Computed values

* Ba$_{2}$CrReO$_{6}$ in Fm-3m, No. 225: DFT (PBE) (remark: doubtful; without LO-TO splitting) highest Γ-point phonon frequency 693 cm-1